Calculated properties

CuPt-ordered InGaP2 was studied in r²SCAN, where its bulk modulus equals 76 GPa.
Within r2SCAN+rVV10, Na2CuP (Cmcm) is found to have a bulk modulus of 39 GPa.
Zr2Ge (I4/mcm) was studied in r²SCAN, where its bulk modulus equals 127 GPa.
Zr6CN3 (R3) was studied in r²SCAN, where its bulk modulus equals 199 GPa.
Within PBEsol, Nb11Ga4 (P2/m) is found to have a bulk modulus of 176 GPa.
InSbTe2 (R-3m) was studied in r2SCAN+rVV10, where its bulk modulus equals 40 GPa.
Sr2Bi2Se5 (P-3m1) was studied in r2SCAN+rVV10, where its bulk modulus equals 38 GPa.
Within r²SCAN, Nb5V2 (I4/mmm) is found to have a bulk modulus of 146 GPa.
Sc2S (P6_3/mmc) was studied in r²SCAN, where its bulk modulus equals 78 GPa.
zincblende SnGe was studied in r²SCAN, where its bulk modulus equals 55 GPa.
LiYI4 (P2/c) was studied in r²SCAN, where its bulk modulus equals 10 GPa.
Be2SnGeP4 (I-4) was studied in r²SCAN, where its bulk modulus equals 84 GPa.
Within r²SCAN, Fe3Co7 (P4/mmm) is found to have a bulk modulus of 199 GPa.
Ba3Sn2P4 (P21/c) was studied in r2SCAN+rVV10, where its bulk modulus equals 43 GPa.
As measured, IrTe2 (P-3m1) has a bulk modulus of 126 GPa. 1T-IrTe2 was studied in r2SCAN+D4, where its bulk modulus equals 61 GPa.
Within r2SCAN+rVV10, Ca8In3 (P-1) is found to have a bulk modulus of 28 GPa.
CeRu2CP (Cmcm) was studied in r²SCAN, where its bulk modulus equals 189 GPa.
TaTeS (P3m1) was studied in r2SCAN+rVV10, where its bulk modulus equals 42 GPa.
Within r2SCAN+rVV10, Zr3AlO (Pm-3m) is found to have a bulk modulus of 145 GPa.
Ag2ZnGeTeS3 (P1) was studied in r2SCAN+rVV10, where its bulk modulus equals 52 GPa.
TbBr (R-3m) was studied in r2SCAN+rVV10, where its bulk modulus equals 29 GPa.
CoV16Si7O56 (R-3) was studied in r²SCAN, where its bulk modulus equals 57 GPa.
Within r2SCAN+rVV10, Heusler ScPt2In is found to have a bulk modulus of 165 GPa.
Within r2SCAN+rVV10, In7VAs8S32 (I-4) is found to have a bulk modulus of 23 GPa.